Ru substituting for Cu at the (211) twin boundary of θ-CuAl2, 1.36 solute atoms per nm² by GGA-PBEsol (remark: not checked against measurements; may include another fault beside the boundary) -> energy of segregation from the same kind of site in bulk CuAl2 to the most stable site (negative if bound) -0.33 eV
thermal ALD of Cu on Cu(111) from Cu(P(CH3)3)Cp, then O2, then H2, doses: 10 Pa for 2 s then 100 Pa for 10 s then 100 Pa for 10 s, with 5 s purges by a mean-field microkinetic model on RPBE//rev-vdW-DF2 (worse than guessing on published processes) (remark: this model missed its lab check; the precursor already loosens a ligand as it lands; the model has no sink for the precursor's carbon, so any that stays limits growth; saturation is unsure, as dense layers rebuild the surface; no growth of Cu, with solid Cu2O favoured; that may be false, as this functional puts deposition too far uphill) -> net growth per cycle of copper at a deposition temperature of 100 °C 0.00 atoms/nm², net growth per cycle of copper at a deposition temperature of 200 °C 0.00 atoms/nm²